Simulation summary

| crystal | symmetry | functional | result |
|---|---|---|---|
| Tl2AmP2S7 | C2/m | r2SCAN+rVV10 | E_hull 0.0 meV per atom; cohesive energy 3.79 eV per atom; ρ 5.25 g/cm^3; ΔHf (incl. SOC) -0.771 eV per atom |
| HfTiI6 | C2/m | r2SCAN+U+rVV10 shifted to the HSE06 gap | calculated blueshift of the absorption onset from the bandgap 0.14 eV; direct-transition absorption onset at α = 10 × 10⁴ cm⁻¹ 1.93 eV; direct absorption coefficient at 589 nm 16 per μm; ideal PCE at 0.5 μm absorber thickness (direct transitions only) 23.7 % |
| SrAuIn | P-6m2 | r2SCAN meta-GGA | partial DOS of Sr 4d states at EF per eV and Sr atom 0.38; partial DOS of Au 5d states at EF per eV and Au atom 0.077; partial DOS of In 5s states at EF per eV and In atom 0.048; partial DOS of In 5p states at EF per eV and In atom 0.92 |
| C4H9NOS2 | P-1 | r2SCAN+rVV10 | shortest H–O bond length 0.99 Å; shortest C–H bond length 1.09 Å; shortest O–N bond length 1.44 Å; shortest C–S bond length 1.80 Å |